First-principles data

With r2SCAN+rVV10, we obtain for a short-circuited metal-insulator-metal stack (metal: Al(001), insulator: wurtzite AlN(0001)) (tFE = 8 cation layers, Al (FCC) strained to match the FE, single domain, abrupt metal/FE interfaces) (remark: not checked against measurements; an electrode reconstructed) an out-of-plane electric field in the film (negative when opposite to the polarization) of 0.2 MV/cm.
Calculations on an isolated neutral Ne–P atom pair (head-on approach along the lowest potential curve found, at the stated c.m. energy) with scalar-relativistic CCSD(T) (remark: not checked against measurements) yield a minimum interatomic separation R_min in a collision at 1 eV of 2.164 Å, a minimum interatomic separation R_min in a collision at 3 eV of 1.795 Å, a minimum interatomic separation R_min in a collision at 10 eV of 1.290 Å, a minimum interatomic separation R_min in a collision at 30 eV of 1.015 Å, a minimum interatomic separation R_min in a collision at 100 eV of 0.774 Å and a minimum interatomic separation R_min in a collision at 300 eV of 0.572 Å.
With r2SCAN + a Boltzmann size-effect model, we obtain for L12 TaIr₃ ((110) single crystal, in-plane transport perpendicular to [001], fully diffuse surface scattering (p = 0)) (remark: not checked against measurements; its bulk resistivity comes from a calculation that missed its lab check) a line resistivity at 295 K (5 nm CD, aspect ratio 1) of 35.7 micro-ohm cm, a line resistivity at 295 K (10 nm CD, aspect ratio 1) of 21.9 micro-ohm cm and a line resistivity at 295 K (20 nm CD, aspect ratio 1) of 14.8 micro-ohm cm.
Calculations on Sn at the symmetric (112̄1)[11̄00] tilt GB in Ru (hcp) (substitutional at Ru site, 2.39 solute atoms/nm²) with r2SCAN + Landauer transport (remark: this method missed its lab check on pure metals' clean boundaries; may not be converged) yield a solute-induced increase in specific grain boundary resistance of 0.163 fΩ m², a resistance–area product (RA) of 0.559 fΩ m², a mean electron reflection probability of 46.7 % and a conductance per area from the Landauer formula of 0.8357 ×10¹⁵ S/m².
Calculations on the complex formed by a missing P atom and a N-for-P substitution (V(P)–N(P)) in cubic indium phosphide (F4̄3m, no. 216) (in the lowest-lying minimum on its diffusion path) with DFT-HSE06 (remark: a rival form or path lies close; the same calculation in r2SCAN missed its lab check) yield a defect relaxation volume in charge state +1 at EF = E_VBM of -31.9 Å3 and a ΔV_rel (q = +1, EF = EC) of -17.7 Å3.
Calculations on H on O's site in α-Ga2O3 (R-3c) (charge +1, no free-carrier scattering, 1e20 defects/cm³, averaged over directions) with r2SCAN + T-matrix and Boltzmann transport (remark: this method missed its lab check on dopants that give free carriers; the defect's scattering is probably a little low) yield a reduction in lattice thermal conductivity at 300 K of 6.4 % and an increase in inverse thermal conductivity at 300 K of 4.2 m K/kW.
Calculations on Cu in place of one Si atom 3.1 Å below the Si-terminated PtSi(011) surface (axes b < a < c) with RPBE on rescaled rev-vdW-DF2 geometries (remark: the same calculation in rev-vdW-DF2 missed its lab check on pure metals) yield a ΔE_sub (Cu from Cu(s), Si to Si(s)) of 0.65 eV and a segregation energy ΔE_seg referenced to a like site 5.1 Å beneath the surface (negative values favour this site) of 0.13 eV.
Calculations on adsorbed NiI on Al/Ni-terminated NiAl(110) with RPBE//rev-vdW-DF2 (remark: the same calculation in rev-vdW-DF2 missed its lab check) yield a formation energy with Ni(s), HI(g) and H₂(g) as reference states of -0.49 eV.
With DD-r2SCAN, we obtain for a P-for-N substitution (P(N)) in β-silicon nitride (P6₃/m, no. 176) (3-coordinate N site, mean N–Si bond length 1.73 Å, spin-only moments 1 μB (charge +1) and 0 μB (charge 0), charge 0 in a higher-lying local minimum) (remark: one charge is never the lowest (negative U)) a donor level (1+/0) above Ev of 2.59 eV and a donor level (1+/0) below Ec of 4.36 eV.
Calculations on a Cu-for-Zn substitution (Cu(Zn)) in zincite (zinc oxide) (charge 0, spin 1/2, about Cs symmetry, nucleus: O with 3 Zn at 1.96 to 1.98 Å and 1 Cu at 1.99 Å, 1.99 Å from the atom with the most spin, mean of 2 alike) with DFT-HSE06 (remark: its structure isn't quite that of the measured centre) yield a ¹⁷O principal hyperfine coupling constant (smallest in magnitude) of -1.91 MHz, an intermediate-magnitude principal value of the ¹⁷O hyperfine tensor of -2.71 MHz, a ¹⁷O principal hyperfine coupling constant (largest in magnitude) of -19.1 MHz and a core-polarization contribution to the ¹⁷O isotropic hyperfine coupling constant of 4.04 MHz.
With PBEsol on r2SCAN geometries, we obtain for dissolved Co in Ti5Si3 (P63/mcm) (rich limits set by the pure elements or spontaneous vacancies, ignoring other compounds) (remark: the same calculation in r2SCAN missed its lab check) an activation energy for Ti-vacancy-mediated diffusion at equilibrium under Ti-rich conditions, referenced to the most stable site of 6.48 eV and a Q (V_Ti mechanism, equilibrium, Si-rich, from the most stable site) of 4.20 eV.
Calculations on Ce-doped polar orthorhombic Hf₀.₅Zr₀.₅O₂ (Pca2₁) with Ce on 6.25% of cation sites (Hf₁₅Zr₁₅Ce₂O₆₄ SQS (one configuration), (111) film, in-plane strain -3% biaxial, single domain, long axis labelled 1, polarization axis labelled 3 with its sense taken from the fluorite parent) with DFT (LDA) (remark: not checked against measurements) yield an out-of-plane d33,f of a substrate-clamped film of -4.53 pm/V.